1. Ag1 La1 Si1 (I41md): DFT (PBEsol) volume 23.0 Å³/atom
2. C15 LaRu2 (Fd-3m): r2SCAN meta-GGA energy of formation -0.10 eV/atom
3. half-Heusler ZrPdGe: r2SCAN meta-GGA density 7.78 g/cm³, energy above competing phases 98 meV/atom, cohesive energy 5.41 eV/atom
4. S1 Se1 Zr1 (10-1) (P2/m): r2SCAN+rVV10 ionization energy 6.46 eV
5. Er1 Os1 Si1 (P4/nmm): r2SCAN meta-GGA density 11.29 g/cm³, energy above competing phases 49 meV/atom, states at Fermi level 0.62 per eV per atom
6. Ti2Mo5S13 (P63/m): r2SCAN meta-GGA energy of formation -1.07 eV/atom
7. SrNi12B6 (R-3m): r2SCAN meta-GGA density 7.39 g/cm³, energy above competing phases -55 meV/atom, cohesive energy 5.34 eV/atom, states at Fermi level 0.47 per eV per atom
8. Be4 H1 Hf2 Zr1 (001) (Imm2): r2SCAN meta-GGA surface energy 1.92 J/m2
9. Li1 Os1 P1 (001) (P4/nmm): r2SCAN+rVV10 work function 2.65 eV
10. Ga1 Mg2 (P-62c): r2SCAN meta-GGA net moment 0.00 μB/atom
11. AlOF (P21/c): r2SCAN meta-GGA energy of formation -3.50 eV/atom
12. singly negative NV centre with tin on three back sites in zinc-blende SiC subjected to a lattice strain of (+2, +2, −2) percent: r2SCAN hyperfine tensor dipolar coupling b of ¹³C at C1 23.2 MHz
13. HoNiGa4 (Cmcm): r2SCAN meta-GGA density 8.38 g/cm³, energy above competing phases -3 meV/atom, states at Fermi level 0.29 per eV per atom
14. CdTe, doped with 10^20.7 cm⁻³ Ag, grown at 1000 °C with anion share 1: VASP (PBEsol) log10 of the holes per cm³ 20.35, log10 of the solubility per cm³ 20.78, supersaturation -0.0176 eV
15. Zn2P2O7 (P21/c): r2SCAN meta-GGA density 4.20 g/cm³, energy above competing phases -15 meV/atom, cohesive energy 4.87 eV/atom; vs experiment: Zn2P2O7 (α, C2/c): density 4.13 g/cm³ (single crystal, X-ray density, X-ray diffraction)
16. Ba7 Bi3 O2 (I4/mmm): DFT (PBE) energy of formation -1.47 eV/atom